[LAK on r2SCAN geometries] amorphous InGaZnO4, O vacancy holding one H (charge 0; as H on metal; the missing O was bonded to 1 Ga and 2 Zn; nearest metals Zn at 1.9 Å, Ga at 1.9 Å, Zn at 2.2 Å, Ga at 2.8 Å and Zn at 2.9 Å) (remark: not checked against measurements; a learned potential made the glass; the structure isn't a minimum in HSE06; this form is never the stable one in HSE06): overall ESR hyperfine broadening from In, Ga and H nuclei (standard deviation σ) = 37.0 mT, standard deviation of the full EPR spectrum due to In, Ga and H hyperfine splittings excluding the largest-contributing nucleus = 8.7 mT, participation ratio (PR) of the spin density as a fraction of a roughly 170-atom cell = 0.045
[hybrid DFT (HSE06)] 4H-SiC, (P_Si + Va_Si) complex, in the lowest form on its migration path (remark: a rival form or path lies close; the supercell may bias an open shell's anisotropy; not checked against measurements): algebraically smallest eigenvalue of Pij, the elastic dipole tensor, in the -2 charge state with EF at the valence-band edge (positive if the crystal expands) = -4.4 eV, elastic dipole tensor, middle principal component, q = -2, EF at VBM, positive if the defect expands the lattice = 3.1 eV, maximum eigenvalue of the elastic dipole tensor Pij for q = -2 and EF = E_VBM (positive = expansive) = 7.0 eV
[DFT (r2SCAN)] α-quartz SiO2, point defect Ir_i, net spin 2 μB at charge +1 and 1 μB at charge 0, in a metastable form at charge +1 (remark: such values missed their lab check): relaxation energy in charge state +1, from the equilibrium geometry of charge state 0 = 1.60 eV, Huang–Rhys factor in charge state +1, starting from the geometry of charge state 0 = 65, accepting-mode phonon energy ħΩ for charge state +1, along the +1/0 configuration coordinate = 20 meV, relaxation energy in charge state 0, from the equilibrium geometry of charge state +1 = 1.97 eV, Huang–Rhys factor in charge state 0, starting from the geometry of charge state +1 = 78, accepting-mode phonon energy ħΩ for charge state 0, along the +1/0 configuration coordinate = 22 meV
[scalar-relativistic LDA] S + Ir system (two neutral atoms in free space), lowest electronic state found, relative to the separate atoms (remark: not checked against measurements): V(r = 0.7 Å) = 550.9 eV, V(r = 0.8 Å) = 332.3 eV, V(r = 0.9 Å) = 200.9 eV
[transition-state theory on rev-vdW-DF2//r2SCAN+rVV10] clean W(110), reaction Hf(NMe2)4 → C8H23HfN4* + H* (by C-H scission; Hf(NMe2)4 = tetrakis(dimethylamido)hafnium) at a full inhibitor layer of chlorotrimethylsilane (bound by SiMe3Cl → SiC3H9* + Cl*; 2.0 per nm²), 1.48 nm² cell, gas at 10 Pa (remark: not checked against measurements; the inhibitors move aside, over an unknown barrier; with estimated vibrations): Arrhenius activation energy of the reaction from the adsorbed state at 250 °C = 0.77 eV, log k (base 10, k in s⁻¹) for the surface reaction from the adsorbed state at 250 °C = 1.1, base-10 logarithm of the reactive sticking coefficient, 250 °C = -11.1
[r2SCAN+rVV10//rev-vdW-DF2] SiH2N(CH3)2 adsorbed on the Ni/Si-terminated NiSi(111) surface (remark: the same calculation in rev-vdW-DF2 missed its lab check): ΔE_form (ref. CH4(g), NH3(g), SiH4(g), H2(g)) = -0.10 eV
[DFT-LDA] Sc-doped wurtzite GaN with Sc on 33.3% of cation sites, (0001) film at -1% biaxial strain, one quasi-random Ga32Sc16N48 cell, uniform polarization reversal through the layered hexagonal structure (remark: the same calculation in r2SCAN+rVV10 missed its lab check; real films switch at far lower fields): intrinsic coercive field from the maximum slope of the switching path, forward = 28.5 MV/cm, intrinsic coercive field from the maximum slope of the switching path, backward = 28.5 MV/cm
[ωB97M-V//r2SCAN+rVV10] EtOH adsorbed on bare Si0.5Ge0.5(100), with buckled dimers (p(2×2)), coverage 0.82 per nm², intact (remark: the same calculation in r2SCAN+rVV10 missed its lab check; one random arrangement of the alloy): Ead (negative values indicate attraction to the surface) = -1.42 eV
[HSE06-D3(BJ)//r2SCAN+rVV10] stepped Si(001)-(2×1) with rebonded SB steps, H-terminated except at the reaction site, reaction AsH2* + H* → AsH* + H2(g) (elimination from an adsorbed fragment; the group's H leaves with the other site's H) at two neighbouring rebonded atoms at a step's foot (Si-AsH2 and Si-H), 4.73 nm² cell (remark: not checked against measurements; its electronic state is in doubt; the path's product lies well above the lowest): reaction energy with products at infinite separation = 2.10 eV, desorption energy of the gas-phase product = 0.07 eV
[r2SCAN+rVV10] layered hexagonal Al0.67Sc0.33N with Ge donors on 18.8% of the cation sublattice and compensating metal-site vacancies on 6.25% of it, flat layers imposed, stress-free, one quasi-random Al20Sc16Ge9N48 cell (remark: the same calculation in HSE06 missed its lab check): calculated bandgap (counting any defect levels) = 2.3 eV
[scalar-relativistic Hartree-Fock] Rh + Sb system (two neutral atoms in free space), lowest electronic state found, spin-unrestricted (remark: unlike r2SCAN's): net number of unpaired spins at a separation of 0.45 Å = 4, net number of unpaired spins at a separation of 0.5 Å = 6, net number of unpaired spins at a separation of 0.6 Å = 2, net number of unpaired spins at a separation of 1.5 Å = 2, net number of unpaired spins at a separation of 1.6 Å = 2, net number of unpaired spins at a separation of 1.8 Å = 4
[r2SCAN+rVV10] monoclinic HfO2, space group P21/c, with Ba on 3.12% and Nb on 6.25% of cation sites, stress-free, one quasi-random Hf29Nb2BaO64 cell: tr(ε^S)/3 (static, relative) = 19.0, minimum principal value of the static relative permittivity tensor at fixed strain = 15.1, intermediate principal static dielectric constant at constant strain = 20.1, highest principal component of the static clamped-strain permittivity = 21.7